Calculated properties

| Compound | Space group | Case | Method | Remark | Energy of substitution [eV] |
|---|---|---|---|---|---|
| Y5N | R-3m | O substituting for N, 1 in 4 | MACE-MPA-0 (machine-learned potential) | - | -2.32 |
| Ti$_{5}$Rh$_{3}$ | P6$_{3}$/mcm | Zr on the Ti site (Zr$_\text{Ti}$) (8-fold site), 1/20 substitution | MS-PBEl | doubtful: it includes the strain energy of another functional's geometry | 0.54 |
| Ga$_{3}$Al$_{4}$P$_{7}$ | Imm2 | Zn on the Al site (Zn$_\text{Al}$) (site 1 of 2), 1/8 substitution | HSE | doubtful: it includes the strain energy of another functional's geometry | 2.02 |
| ScPtNiSn | F-43m | Zr on the Sc site (Zr$_\text{Sc}$), 1/8 substitution | HSE | doubtful: it includes the strain energy of another functional's geometry | 0.32 |
| wurtzite ZnSe | P63mc | Pb substituting for Zn, 1 in 18 | HSE | - | 1.75 |
| ZrSnS$_{3}$Se | Imm2 | Nb on the Sn site (Nb$_\text{Sn}$), 1/4 substitution | r²SCAN | - | -2.28 |
| La$_{3}$AlO$_{6}$ | Cmc2$_{1}$ | P on the O site (P$_\text{O}$) (site 3 of 4), 1/24 substitution | r²SCAN | - | 6.62 |
| Ta$_{4}$MoSSe$_{9}$ | Cm | Sb on the Se site (Sb$_\text{Se}$) (site 9 of 9), 1/27 substitution | r²SCAN | doubtful: it includes the strain energy of another functional's geometry | 2.03 |
| Sc$_{3}$InS$_{6}$ | R3 | Se on the S site (Se$_\text{S}$) (site 2 of 2), 1/24 substitution | r²SCAN | - | 0.43 |
| InAl$_{5}$As$_{5}$Sb | Pm | Se on the As site (Se$_\text{As}$) (site 2 of 5), 1/20 substitution | mBEEF | doubtful: it includes the strain energy of another functional's geometry | 0.81 |
| Hf$_{3}$Zr$_{2}$S$_{8}$Te$_{2}$ | P-3m1 | P on the S site (P$_\text{S}$) (site 1 of 4), 1/32 substitution | BEEF-vdW | - | 1.70 |
| In$_{8}$P$_{3}$As$_{5}$ | Cm | Pb on the In site (Pb$_\text{In}$) (site 6 of 6), 1/16 substitution | SCAN+rVV10 | doubtful: it includes the strain energy of another functional's geometry | 1.40 |